{"compound": "rutile SnO₂", "system": "Cd dopant on a Sn site (CdSn), charge +1, spin 3/2, about C1 symmetry, nucleus: Sn with 6 O at 1.99 to 2.11 Å, 2.11 Å from the atom with the most spin", "method": "HSE06 hybrid DFT", "Voronoi atomic spin population ρ [electrons]": -0.007, "s contribution to the site's PAW-sphere spin magnetisation [electrons]": -0.004, "Np↑ − Np↓ in the atom's PAW sphere [electrons]": -0.007, "atomic d spin population ρd (PAW sphere) [electrons]": -0.003, "atomic f spin population ρf (PAW sphere) [electrons]": 0.001}
{"compound": "zero-bias junction of FE Hf₀.₅Zr₀.₅O₂(001) (Pca2_1) with O-terminated RuO₂(100) on both sides", "system": "10 cation planes thick, ordered alloy, rutile RuO2 strained to fit the film, abrupt single-domain model, polarization counted from cubic fluorite, planes counted from the interface that the polarization points away from", "method": "r2SCAN+rVV10", "remark": "not checked against measurements", "average Bader charge of the cations in cation plane 1 [e]": 2.66, "average Bader charge of the cations in cation plane 2 [e]": 2.67, "average Bader charge of the cations in cation plane 3 [e]": 2.67, "average Bader charge of the cations in cation plane 4 [e]": 2.67, "average Bader charge of the cations in cation plane 5 [e]": 2.67, "average Bader charge of the cations in cation plane 6 [e]": 2.67}
{"compound": "distorted-rutile NbO₂", "space_group": "I4₁/a, no. 88", "system": "interstitial Na atom (Naᵢ), using elemental reference phases for the atomic chemical potentials", "method": "rev-vdW-DF2 with HSE06 band edges", "remark": "a lower state may be missing; not checked against measurements", "formation energy with the Fermi level at midgap [eV]": 0.91, "defect charge state q (EF at midgap) [e]": 1}
{"compound": "O interstitial near the Si(001) interface with Si₂N₂O", "system": "depth 0.3 Å in Si (interface 2), bonded to 2 Si in charge state 0 and to 2 Si in charge state -2", "method": "HSE06 hybrid DFT", "remark": "one site in one model; one charge is only metastable; the defect moves or rebonds away from this site; this method missed its lab check", "Et − Ev (0/-2), Si [eV]": 1.49, "separation of the Si conduction-band bottom from the 0/-2 charge-state transition level, E_CBM − ε [eV]": -0.36, "(0/-2) charge transition level above the VBM of amorphous Si₂N₂O [eV]": 3.27, "conduction band minimum of amorphous Si₂N₂O minus the (0/-2) charge transition level [eV]": 1.74}